DFT results

Crystal	Symmetry	System	Theory	Remark	Result
Ag2 Cu3	R-3m	(10-11)-oriented surface, 9.4 Å film	r2SCAN+D4	-	E_vac − E_F 4.27 eV
As2 B1 Ga3 N2	Cm	neutral nitrogen-on-boron antisite, 32-atom cell, from the pure elements	HSE06	doubtful: it includes the strain energy of another functional's geometry	energy of formation 4.47 eV
Bi1 Ta1 Ti2	P4/mmm	-	PET-OMAD-S (machine-learned potential)	-	lowest zone-center optical phonon frequency (negative if imaginary) 97.29 1/cm
Ac2 S2 Te1	P-3m1	(10-11)-oriented surface, 11.1 Å film	PBEsol	-	surface formation energy 0.92 J/m^2
Sc3Sn	Pm-3m	(111) surface, 7.7 Å film	rev-vdW-DF2	-	E_vac − E_F 3.89 eV
Cl4 O1 Os1 Tl1	C2/m	-	mBEEF	-	DOS within ~0.2 eV of E_F 0.430 states/eV per atom
Sr2Cu	Pnma	(010) surface, 4.3 Å film	r2SCAN+SOC	-	E_vac − E_F 2.50 eV
Cl2 H2 Mn1 O1	Pnma	(100)-oriented surface, 8.9 Å film	PBEsol+DMFT	-	largest lasting magnetic moment of any d shell in the paramagnetic regime 4.881 μ_B; maximum instantaneous local moment of a d shell 4.893 μ_B